Calculated properties

I-42d zinc germanium arsenide (110) with an I-42d zinc silicon arsenide (110) overlayer / r²SCAN+rVV10 (remark: not checked against measurements) / valence band step from ZnGeAs2 to ZnSiAs2 -0.23 eV / conduction band step from ZnGeAs2 to ZnSiAs2 0.50 eV
gallium nitride (000-1) contacted by yttrium monoselenide / r²SCAN with HSE06 band edges (remark: this method failed its lab check) / electron barrier height 0.13 eV / hole barrier height 3.02 eV
P63mc cadmium sulfide (11-20) with a P-4m2 AlGaAs2 (100) [zincblende (110)] overlayer / r²SCAN+rVV10 with HSE06 band edges / valence band step from CdS to AlGaAs2 1.09 eV / conduction band step from CdS to AlGaAs2 0.65 eV
film of P213 osmium monosilicide (110) on P3221 silica (01-11) / r²SCAN+rVV10 / ideal work of separation 1.41 J/m2 / shortest interfacial contact distance 1.67 Å / interface dipole Δ 0.53 eV
cobalt (0001) on a Sr-terminated strontium hafnate (101) substrate / r²SCAN+rVV10 (remark: this method failed a lab check: a work of adhesion's change between two substrates) / ideal work of separation 1.54 J/m2 / work of adhesion (capped at twice the metal surface energy) 1.54 J/m2 / contact angle 113 degrees
crystalline TaTi on amorphous HfO2 with 7 O/nm² between them / r²SCAN (remark: a learned potential made the glass; this method failed its lab check) / effective work function of the metal on the dielectric 3.527 eV
P63/mmc TaS2(0001) on Fd-3m C(111) / r²SCAN+rVV10 / shortest interfacial contact distance 1.92 Å
C in place of N at the interface of Pd(001) on GaN(0001), 1.42×10¹⁴ per cm² / r²SCAN (remark: the reference site may not be converged; a lone dopant may differ; an idealized interface; this method failed its lab check on Si and Ge) / E_seg (relative to bulk GaN) -1.07 eV